## TiV5W4 (P4/mmm)
r2SCAN results
intraband plasma frequency: 5.50 eV
root-mean-square Fermi velocity: 4.16 ×10⁵ m/s
bulk resistivity × electron mean free path: 7.48 ×10⁻¹⁶ Ω m²
min. plasma freq.: 3.74 eV
largest intraband plasma frequency: 6.19 eV
resistivity–mean free path product along the best axis: 5.86 ×10⁻¹⁶ Ω m²

## CrUS4 (P2/m)
r2SCAN+rVV10 results
Cr 3d electron count per atom (filled states): 4.7
VBM-referenced center of mass of the occupied Cr 3d partial DOS: -2.11 eV
U 6d electron count per atom (filled states): 2.6
U 5f electron count per atom (filled states): 2.8
VBM-referenced center of mass of the occupied U 5f partial DOS: -0.92 eV
S 3p electron count per atom (filled states): 4.4

## Hf3Au4 (I4/mmm)
r2SCAN results
G: 66.4 GPa
Young's modulus: 175 GPa
transverse contraction ratio: 0.32
density: 16.6 g/cm^3
bulk modulus −V(∂P/∂V): 161 GPa
universal anisotropy: 1.1

## C7H2Cl3N (P2_1/c)
r2SCAN+rVV10 results
ΔE(VB1–VB2): 0.00 eV